Calculated properties

Q: What does PBEsol on r2SCAN+rVV10 geometries give for N on the O sublattice at the 180° domain boundary on (100) in polar orthorhombic ZrO2 (Pca2_1, No. 29) (with the tetragonal pattern reversed and the polar layers in register, charge -1, defect at (0.25, 0.25, 0.25) of the non-polar parent's cell, 4-fold O site, one defect per 51 Å² of wall) (remark: not checked against measurements; uncorrected for its images' field, which can attract the wall)?
A: The binding energy to the wall (positive if they attract) is -0.007 eV and the size of its energy difference between the two domains is 0.002 eV.

Task: estimate the ωB97M-V without VV10//ωB97X-D3(BJ) result for gaseous P(tBu) (name: (tert-butyl)phosphorus).
Answer: dipole moment 1.45 D

Q: What does ωB97X-D3(BJ) give for the reactant complex of the gas-phase ligand exchange Rh(CH2CHCHCH2)Cp + AlCl3 → Rh(CH2CHCHCH2)Cl + AlCpCl2 (in the singlet electronic state)?
A: The entropy at 298 K and 1 bar relative to the separated reactants is -190.7 J/(mol K), the Rh-Al distance (additional bond between the two reactants) is 2.55 Å, the Rh-Al Mayer bond order (additional bond between the two reactants) is 0.38 and the total Hirshfeld charge on the first reactant's atoms is 0.48 e.

Q: What does r2SCAN+rVV10 give for the reaction O-H* + Ru(tmm)(CO)3 → O-Ru(CO)3(tmm·H)* (Ru(tmm)(CO)3 = tricarbonyl(trimethylenemethane)ruthenium) at a full inhibitor layer of trimethoxy(propyl)silane (bound by Si(nPr)(OMe)3 + H* → SiC5H13O2* + CH4O; 1.8 per nm²), less one molecule per cell, on TiN(111) with a full monolayer of O at the next-layer N lattice sites and 1/3 ML H bonded to O (1.62 nm² surface unit cell) (remark: not checked against measurements; from a constrained structure, not a true saddle)?
A: The transition-state energy (relative to the separated reactants) is -0.39 eV, the activation barrier (from the adsorbed state) is 0.44 eV and the shift of the transition-state energy by the inhibitor (inhibited less uninhibited surface, each at its best site) is -1.23 eV.

Task: estimate the r²SCAN result for the Zn-Sb pair (ZnSn–SbSn) in rutile SnO2 (charge -1, atom: O with 1 Sb at 1.94 Å, 1 Sn at 2.04 Å and 1 Zn at 2.18 Å, 1.9 Å from the defect).
Answer: Bader charge of O (ground state) -1.27 e and change in the Bader charge of O (from the perfect crystal) 0.02 e

Task: estimate the transition-state theory on HSE06-D3(BJ)//r2SCAN+rVV10 result for (1,3-cyclohexadiene)(p-cymene)ruthenium adsorbed on a full inhibitor layer of acetic acid (bound by AcOH + OH* → C2H3O2* + H2O; 0.7 per nm²) on methylated a-SiO2 slab modeling SiOCH, bearing 2.8 Si-CH3 groups and 1.4 OH groups per nm² (cell footprint 1.45 nm², gas pressure set to 10 Pa) (remark: not checked against measurements; one patch of a glass that a learned potential made; the slab may have a lower form; with estimated vibrations).
Answer: log10 of the equilibrium fractional coverage by the intact molecule, ignoring reactions (250 °C) -7.4

Q: What does PBEsol ΔSCF on HSE06 geometries give for a Si atom (bonded to 1 F at 1.58 Å and 3 O at 1.60 to 1.62 Å; bonded to the added F; 3.8 Å into the amorphous SiO2 from the interface) at an O dangling bond (backed by one Si) with F in place of the O (charge 0; 5.4 Å into the amorphous SiO2 from the interface) in a stack of structural model 3 of SiO2 on (001)-oriented Si (remark: atoms' shifts narrowly missed their lab check; one small model of the interface; the frozen core made Si's shifts 12% too large in test molecules; includes this model's interface dipole)?
A: The core-level Si 2p binding-energy shift (relative to the mean line inside the Si without the defect) is 4.11 eV, the initial-state part of the Si 2p shift (relative to the mean line inside the Si without the defect) is 1.58 eV and the final-state (screening) part of the Si 2p shift (relative to the mean line inside the Si without the defect) is 2.53 eV.

Task: estimate the r2SCAN + defect scattering theory result for Al vacancy in AuAl in P21/m (the 2e Al site whose nearest neighbor is Au at 2.61 Å, cell with β = 92°) (remark: not checked against measurements).
Answer: residual resistivity in the dilute limit (averaged over directions) 13.1 μΩ cm per at.%, residual resistivity in the dilute limit (along a) 20.9 μΩ cm per at.%, residual resistivity in the dilute limit (along b) 11.2 μΩ cm per at.% and residual resistivity in the dilute limit (along c) 7.08 μΩ cm per at.%

Q: What does r2SCAN+rVV10 give for WCl5 on hydroxylated monoclinic ZrO2(-111) with 4.5 bridging OH per nm² (intact molecule, surface coverage 0.75 nm^-2) (remark: a bond of the surface opens)?
A: The net Bader charge on the adsorbate is -0.50 e, the vacuum level shift on adsorption is 1.13 eV and the magnitude of the adsorbate's Hirshfeld spin moment is 1.00 μB.

Task: estimate the CCSD(T)//ωB97X-D3(BJ) result for the gas-phase dissociative ionization e⁻ + MgH(OMe) → Mg(OMe) + H⁺ + 2 e⁻ (remark: not checked against measurements).
Answer: thermochemical threshold energy at 0 K 16.57 eV

Q: What does HSE06 on r2SCAN geometries give for an O atom (bonded to 2 In and 1 Ga; 3.48 Å from the defect) at an O vacancy (charge 0; the missing O was bonded to 4 In; nearest metals In at 1.9 Å, In at 2.1 Å, In at 2.3 Å, In at 3.0 Å and Ga at 3.2 Å) in In-Ga-O in the amorphous phase (In:Ga at. ratio 3:1) (remark: such values missed their lab check; a learned potential made the glass; it may ionize in a larger cell)?
A: The quadrupole coupling C_Q of ¹⁷O is -4.17 MHz.

Q: What does r2SCAN on r2SCAN+rVV10 geometries give for a surface W atom (bonded to 10 W, and to Cl of the adsorbate; level with the adsorbate-free surface's top heavy atom; one of 6 alike) beside intact adsorbed MoCl5 on bare W(110) surface (adsorption density 0.88 nm⁻²) (remark: may be in another magnetic state; at best metastable, as a reacted form is lower)?
A: The Bader charge of W (ground state) is 0.10 e, the Bader charge of W (with the core hole, counting its charge) is -0.47 e and the range of the initial-state W 4f7/2 shifts over the like atoms (highest less lowest) is 0.23 eV.

Task: estimate the r2SCAN ΔSCF on HSE06 geometries result for a Si atom (bonded to 3 O at 1.68 to 1.73 Å and 1 Hf at 3.00 Å; 1.4 Å from the defect's centre; 0.6 Å into the amorphous SiO2 from the interface) at an O vacancy (charge 0; 0.2 Å into the monoclinic HfO2 from the interface) in a stack of m-HfO2(001)/a-SiO2 heterostructure (remark: atoms' shifts narrowly missed their lab check; one small model of the interface; the frozen core made Si's shifts 12% too large in test molecules).
Answer: core-level Si 2p binding-energy shift (relative to the mean line inside the amorphous SiO2 without the defect) -1.93 eV

Q: What does r²SCAN give for an O vacancy with added Cl near the interface of amorphous Al2O3 on amorphous InGaZnO4 (0.2 Å into the amorphous InGaZnO4 from interface 1) (remark: one site in one model; shallow levels aren't counted)?
A: The stable charge across the gap of amorphous InGaZnO4 is 1 e.

Q: What does LDA give for Na/Ga co-substituted ZnO in the layered hexagonal phase, kept flat, with cation-site fractions of 25% and 25%, respectively (zero stress, one Zn24Na12Ga12O48 special quasirandom structure (SQS)) (remark: not checked against measurements)?
A: The energy relative to the wurtzite phase is 43.6 meV per formula unit.

Task: estimate the r2SCAN+rVV10 result for initially clean Si(111)-(2×2) adatom–rest-atom surface after adsorption of 3.9 H atoms per nm² (surface unit cell of 1.53 nm²) (remark: this method missed its lab check on level shifts).
Answer: highest occupied level of the slab (relative to vacuum) -4.78 eV and lowest unoccupied level of the slab (relative to vacuum) -3.83 eV